| crystal | symmetry | method | remark | result |
|---|---|---|---|---|
| MgHg2Zn5Se8 | P3m1, No. 156 | GGA-PBEsol | - | shear modulus (Hill average) 21.38 GPa; Young's modulus (Hill average) 57.07 GPa; elastic constant C11 85.71 GPa; elastic constant C12 44.51 GPa; elastic constant C13 38.64 GPa |
| Cs4Mg2SnSi | Amm2 | PET-OMat-S (machine-learned potential) | - | shear modulus (Hill average) 4.39 GPa; Young's modulus (Hill average) 11.57 GPa; Poisson's ratio (Hill average) 0.318; longitudinal speed of sound in a polycrystal 2.233 km/s; transverse speed of sound in a polycrystal 1.155 km/s; elastic Debye temperature 107.5 K |
| Si3C | P31m, No. 157 | PET-OMAD-S (machine-learned potential) | - | shear modulus (Hill average) 82.68 GPa; Young's modulus (Hill average) 205.5 GPa; highest zone-centre vibration of the computed cell 796.9 cm⁻¹; energy of mixing from Si and C in the P63/mmc structure 54.44 meV/atom; Poisson's ratio (Hill average) 0.243; Vickers hardness (empirical estimate) 12.48 GPa |
| Li2ScO2F | P-3m1, No. 164 | GGA-PBEsol | - | shear modulus (Hill average) 60.45 GPa; Young's modulus (Hill average) 150.4 GPa; elastic constant C11 252.1 GPa; elastic constant C12 67.87 GPa; elastic constant C13 33.93 GPa |
| Li4SrBi2 | R-3m, No. 166 | PET-OMAD-S (machine-learned potential) | - | shear modulus (Hill average) 21.48 GPa; Young's modulus (Hill average) 50.57 GPa; elastic constant C11 65.08 GPa; elastic constant C12 10.23 GPa; elastic constant C13 8.20 GPa; elastic constant C33 52.75 GPa |
| Y3CuGa2Al3 | P-62m | PET-OMAD-S (machine-learned potential) | - | shear modulus (Hill average) 54.39 GPa; Young's modulus (Hill average) 132.6 GPa; elastic constant C11 136.0 GPa; elastic constant C12 45.27 GPa; elastic constant C13 52.04 GPa; elastic constant C33 137.0 GPa |
| SrAs2 | P21/m, No. 11 | PET-OMat-S (machine-learned potential) | - | shear modulus (Hill average) 23.35 GPa; Young's modulus (Hill average) 58.65 GPa; Poisson's ratio (Hill average) 0.256; longitudinal speed of sound in a polycrystal 3.778 km/s; transverse speed of sound in a polycrystal 2.164 km/s; elastic Debye temperature 240.5 K |
| Zn2SiGeSe6 | R3, No. 146 | rVV10 | - | shear modulus (Hill average) 14.51 GPa; Young's modulus (Hill average) 38.89 GPa; highest zone-centre vibration of the computed cell 320.1 cm⁻¹; energy of mixing from ZnGeSe3 and ZnSiSe3 in the R-3 structure 0.777 meV/atom; Poisson's ratio (Hill average) 0.340 |
| TaNb2Pd3 | P4/mmm, No. 123 | MACE-MPA-0 (machine-learned potential) | - | shear modulus (Hill average) 69.21 GPa; Young's modulus (Hill average) 185.9 GPa; elastic constant C11 306.4 GPa; elastic constant C12 139.2 GPa; elastic constant C13 143.4 GPa; elastic constant C33 316.6 GPa |
| Sn5SSeTe3 | Cm, No. 8 | PET-MAD-S 1.6 (machine-learned potential) | - | shear modulus (Hill average) 16.62 GPa; Young's modulus (Hill average) 41.55 GPa; Poisson's ratio (Hill average) 0.250; longitudinal speed of sound in a polycrystal 2.901 km/s; transverse speed of sound in a polycrystal 1.675 km/s; elastic Debye temperature 177.2 K |
| OsP4 | C2221 | LDA+U | - | shear modulus (Hill average) 118.8 GPa; Young's modulus (Hill average) 292.1 GPa; Poisson's ratio (Hill average) 0.229; longitudinal speed of sound in a polycrystal 7.050 km/s; transverse speed of sound in a polycrystal 4.181 km/s |
| La2FeNiO6 | R-3, No. 148 | r²SCAN | doubtful | shear modulus (Hill average) 69.18 GPa; Young's modulus (Hill average) 184.1 GPa; elastic constant C11 277.0 GPa; elastic constant C12 150.9 GPa; elastic constant C13 118.7 GPa; elastic constant C33 300.6 GPa |